Crystal & Space group & System & Theory & Remark & Result \\
\hline
amorphous In-Ga-Zn oxide (In:Ga:Zn = 2:1:2) & - & Ga atom (neighbours O at 1.83, 1.86 and 1.96 Å; nearest metal Ga at 2.72 Å; 2.26 Å from the defect) with the most spin in its sphere at an O vacancy holding one H (charge 0; as H on metal; the missing O was bonded to 2 Ga and 1 Zn; nearest metals Ga at 1.7 Å, Zn at 1.9 Å, Ga at 2.3 Å, Zn at 3.0 Å and In at 3.4 Å) & LAK on r²SCAN geometries & a learned potential made the glass; it may ionize in a larger cell; this form is never the stable one in HSE06 & s-orbital spin population in the atom's PAW sphere 0.163 electrons; p-orbital spin population in the atom's PAW sphere 0.122 electrons; n$_d$↑ − n$_d$↓ in the atom's PAW sphere -0.003 electrons \\
monoclinic Ga$_2$O$_3$ & - & In-for-Ga substitution neighboring a Ga vacancy defect (In$_{Ga}$–Vac$_{Ga}$), charge -2, spin 1/2, on the Ga site with 4 O at a mean 1.84 Å and the Ga site with 6 O at a mean 2.00 Å, about Cs symmetry, nucleus: Ga with 6 O at 1.87 to 2.19 Å, part of the defect, 6.53 Å from the atom with the most spin & HSE06 hybrid DFT & the isotropic part lacks core polarization & ⁶⁹Ga isotropic hyperfine coupling -0.60 MHz; b(⁶⁹Ga) (axial hf term, A∥ = a + 2b) 0.08 MHz \\
cleavage of H from the cyclic adsorbate cyclo[C(C(CH)(CH$_3$))CHCHC(CH$_3$)(O)CHCH]*, leaving cyclo[C(C(CH)(CH$_3$))CCHC(CH$_3$)(O)CHCH]* and H*, on Ru(10$\bar{1}$1) & - & - & harmonic transition-state theory on rev-vdW-DF2 & this method missed its lab check on barriers & log₁₀ of the forward rate constant k$_f$ (s⁻¹) at 200 °C 10.3; log₁₀ of the forward rate constant k$_f$ (s⁻¹) at 300 °C 10.8; log₁₀ of the forward rate constant k$_f$ (s⁻¹) at 400 °C 11.1; log10 of the backward rate constant in site⁻¹ s⁻¹ at 300 °C and unit coverages 6.4 \\
a single Bi adatom on monolayer MoTe2 & - & - & r²SCAN+rVV10 in VASP & this method missed its lab check on barriers & lowest hopping diffusion barrier 0.040 eV \\
pristine monoclinic ZrO$_2$($\bar{1}$11) & - & C atom (bonded to H and 2 C; one of 3 alike) of intact adsorbed pyridine, coverage 0.75 × 10¹⁴ cm⁻² & r²SCAN ΔSCF on r²SCAN+rVV10 geometries & not checked against measurements & C 1s XPS binding-energy shift relative to C bonded to H and 2 C in pyridine vapour, averaged over 3 such atoms 0.01 eV; initial-state part of the C 1s shift (relative to C bonded to H and 2 C in gaseous pyridine, a mean over 3 such atoms) 1.14 eV; final-state (screening) part of the C 1s shift (relative to C bonded to H and 2 C in gaseous pyridine, a mean over 3 such atoms) -1.13 eV \\
interstitial O atom in the vicinity of the a-Al$_2$O$_3$/a-SiO$_2$ interface & - & inside the amorphous Al$_2$O$_3$ film, 4.7 Å off interface 1, +1 state bonded to 2 aluminum and 1 oxygen, -2 state bonded to 3 aluminum & HSE06 hybrid DFT & one site in one model; a metastable level; includes a wider rearrangement of the stack; the defect moves or rebonds away from this site; not converged with the cell's size; its depth differs with its charge; this method missed its lab check; includes rebonding & vertical defect level above the valence band edge of amorphous Al$_2$O$_3$, charge state -1 to -2 3.47 eV; energy gained by relaxing the defect in charge state -2 from the geometry of charge state -1 2.05 eV; ΔQ (-1/-2) 3.4 amu^½ Å \\
bare hexagonal La$_2$O$_3$(0001) surface & - & surface O atom (bonded to 3 La, and to Si of the adsorbate; 0.4 Å above the adsorbate-free surface's top heavy atom) beside reacted SiMe3Cl (split into C3H9Si (on O) and Cl (on La)), coverage 0.83 × 10¹⁴ cm⁻² & r²SCAN on r²SCAN+rVV10 geometries & other products may be lower; a little less sure, as it converged slowly & final-state Bader charge of O, including the core-hole charge -0.92 e \\
zinc-blende GaP & F-43m & Zr on Ga's site, in its lowest form at each charge & DD-r²SCAN & not checked against measurements & transition level ε(+/0) measured from the VBM 1.32 eV; pressure coefficient of the (+1/0) transition level relative to the valence band maximum -5 meV/GPa; d[E$_C$ − ε(+1/0)]/dP -13 meV/GPa \\
Mn substituting for Sc at the Al$_3$Sc(111)/Ta-terminated WC-type TaN(0001) coincidence interface & - & solute at an Sc site, 1.4 Å from the interface plane, 0.87 nm² of interface per solute atom, matching 1:4 surface unit cells, rotated 0°, TaN at -1.6% and -1.6% strain & r2SCAN meta-GGA & not checked against measurements; an idealized interface, with no sites tried inside the TaN & impurity segregation energy with respect to a substitutional lattice site in bulk Al$_3$Sc (negative if bound) -0.62 eV \\
otherwise hydrogen-covered silicon (001)-(2×1) surface with SB steps in the nonrebonded configuration & - & reaction BH2* + H* → BH* + H2(g) (elimination from an adsorbed fragment; the group's H leaves with the other site's H) at two neighbouring atoms of a step's edge (Si-BH2 and Si-H), 4.73 nm² slab cell & r²SCAN+rVV10 & not checked against measurements; a spin crossing wasn't calculated; other bonds change too; the path's product lies well above the lowest & barrier for the back reaction of the adsorbed products 0.22 eV \\
amorphous In-Ga-Zn oxide (In:Ga:Zn = 3:1:1) & - & O atom (bonded to 2 In and 1 Ga; 3.82 Å from the defect) at an O vacancy with one H 3.6 Å away (charge -1; as H on metal; the missing O was bonded to 2 In and 1 Zn; the metals nearest to the vacant site are In at 1.6 Å, In at 2.1 Å, In at 2.2 Å, Zn at 2.6 Å and Zn at 3.1 Å) & LAK on r²SCAN geometries & such values missed their lab check; a learned potential made the glass; it may ionize in a larger cell; metals trap two of the electrons, and in HSE06 such forms are almost never as stable as charge +1 & oxygen-17 quadrupolar coupling C_Q 4.92 MHz \\
a-InGaZnO (In:Ga:Zn = 1:3:6) & - & H atom (of a hydroxyl; nearest O at 0.982 and 1.95 Å; its O has Zn at 2.03 Å (which has 5 O), Zn at 2.19 Å (4 O), In at 2.28 Å (6 O)) at an O vacancy holding two H (charge +2; as one H on metal and a hydroxyl; the missing O was bonded to 2 Ga and 1 Zn; nearest metals Ga at 1.8 Å, Ga at 1.9 Å, Zn at 2.6 Å, Zn at 3.2 Å and Ga at 3.4 Å) & LAK on r²SCAN geometries & such values missed their lab check, which had only other elements; a learned potential made the glass & nuclear quadrupole coupling constant C_Q of ²H 0.244 MHz; EFG tensor asymmetry 0.03 \\